Computed values

Sc₂AuZn in Fm-3m, no. 225 by r2SCAN → total magnetic moment per atom 0.00 μB/atom
OsGa₂ in I4/mmm, no. 139 by r2SCAN → rigidity modulus 137 GPa, Young modulus 337 GPa
CsPr₂Te₂I₃(010) in Cmcm, no. 63, against: GaAs by HSE06, as a correction to r²SCAN (remark: 4f levels left out) → ionization energy (HSE06) 5.48 eV, electron affinity χ calculated with HSE06 2.85 eV
SrSm₃Si₄ in Cmcm, no. 63 by r2SCAN → enthalpy of formation -0.76 eV per atom
TaNi₅Se₂ in I4/mmm, no. 139 by a learned potential, on a structure that the potential relaxed and DFT didn't → mean atomic volume of the structure optimised with a machine-learned potential and not with DFT 14.83 Å^3/atom, MLIP formation energy (MLIP-relaxed structure, no DFT relaxation) -0.354 eV per atom, ΔE_MLIP vs. competing phases (MLIP-relaxed, not DFT-relaxed) 25 meV/atom
Cu₂Pt₂Ru₃IrO₁₆ in Imm2, no. 44 by r2SCAN (remark: the magnetic order is undecided) → max. atomic moment 0.75 μB, magnetisation μ_0M 0.06 T, absolute spin polarisation at the Fermi level 9 %, energy of the lowest non-ferromagnetic order relative to the ferromagnetic state -23.8 meV per magnetic atom
CaAl3BO7 in P21/c by HSE06 → enthalpy of formation -3.01 eV per atom
BaThSbS in P4/nmm, (001) surface by r²SCAN+rVV10 → surface formation energy 0.46 J/m²
CdInAsTe in Pmn2₁, no. 31, Cd monovacancy by the study of a defect (r²SCAN+rVV10, against HSE06's band edges, with one trapped carrier's self-interaction removed) → defect formation energy E_f (E_F at midgap, most favorable chemical potentials) 1.57 eV
CsPt₃In₄Ga in P6/mmm, no. 191 by r²SCAN+rVV10 → total magnetic moment per atom 0.00 μB/atom
PdPtAg₂ in R-3m, no. 166 by r2SCAN → theoretical E_g 0.00 eV
clinopyroxene ZnSiO3 in C2/c by the study of doping limits (r²SCAN, against HSE06's band edges) → n-type pinning energy below the CBM 0.71 eV